Computed values

compound & symmetry & method & remark & result \\
\hline
CoGaGe2 & Cmcm, #63 & DFT-r2SCAN & - & shear modulus 56 GPa; Young's modulus 144 GPa \\
film of Mo3La on a-ZrO2 & - & DFT-r2SCAN & a learned potential made the glass; this method failed a lab check: effective work function on HfO₂ & effective work function 3.61 eV \\
Sn (100) [I41/amd] on TiB (001) [Pnma], lattice match 2 & - & r2SCAN+rVV10 & - & work of separation 2.86 J/m²; shortest distance across 2.44 Å; contact potential 0.239 eV \\
GaSb (100) [F-43m] on LiF (100) [Fm-3m] & - & r2SCAN+rVV10 & - & work of separation 0.233 J/m²; shortest distance across 2.33 Å; interface dipole 1.32 eV \\
Y0.5Bi0.5Al0.25Sc0.75O3/BaTiO3 heterostructure on a (001) KTa0.75Nb0.25O3 substrate & - & a dielectric-dependent hybrid with spin–orbit coupling & - & hole barrier from the first layer into the second 0.615 eV; computed first layer's gap 4.05 eV; computed second layer's gap 3.20 eV \\
LaAl0.5Y0.5O3/Ba0.5Ca0.5Zr0.25Hf0.75O3 on SrZr0.75Sn0.25O3(001) & - & a dielectric-dependent hybrid with spin–orbit coupling & - & hole barrier from the first layer into the second 0.599 eV; computed first layer's gap 6.58 eV; computed second layer's gap 5.91 eV \\
NdS (100) [Fm-3m] on Cu (100) [Fm-3m] & - & r2SCAN+rVV10 & - & work of separation 1.54 J/m²; shortest distance across 2.71 Å; contact potential -2.21 eV \\
TiO2 (001) (anatase structure) covered by Cu (001) & - & r2SCAN+rVV10 & - & spacing 1.78 Å \\